Task: estimate the DFT-LDA result for InAg2Ni3 (#5) (pressurized to 10 GPa).
Answer: volume 12.9 Å³ per atom